amorphous RuO₂ film on Ru(0001) bearing 3.8 OH/nm² (model of the native oxide on Ru), isopropoxodimethylaluminium adsorbed, 1.57 nm² surface unit cell by r²SCAN+rVV10 (remark: a lower, reacted state exists; one patch of a glass that a learned potential made; the adsorbed molecule has a nearly broken bond; the reference surface relaxed to a lower form) -> d_min(Al_molecule–O_surface) 1.76 angstrom, d_min(C_molecule–Ru_surface) 2.10 angstrom, d_min(O_molecule–H_surface) 1.92 angstrom, maximum adsorption-induced Al–C bond stretching in the molecule 23 %, q_Bader of the adsorbed molecule 0.70 e